Simulation summary

MS-B86bl predicts that the neutral V_Ir defect in tetragonal IrCo₂Ni (#119) (32 atoms per supercell, pure elements as reference) (remark: doubtful: it includes the strain energy of another functional's geometry) has a defect formation energy of 2.08 eV.
optB88-vdW predicts that Sc3RuCoGa4 (P3) has a near-Fermi-level density of states (DOS, window half-width ≈ 0.4 eV) of 0.564 states/eV per atom.